DFT results

WMoS$_{3}$Se, atomically thin sheet by hybrid DFT (HSE06) (remark: doubtful) -> CBM depth below vacuum 3.69 eV
ZrTi$_{3}$Se$_{8}$, atomically thin sheet by hybrid DFT (HSE06) -> CBM depth below vacuum 5.22 eV
orthorhombic SrMg$_{2}$O$_{3}$ (Immm), (100)-oriented surface, 8.3 Å thick film by DFT-PBEsol -> CBM depth below vacuum 2.26 eV
rhombohedral HgGa$_{4}$As$_{4}$S (R3m), (11-20)-oriented surface, 6.0 Å thick film by HLE17 -> CBM depth below vacuum 5.12 eV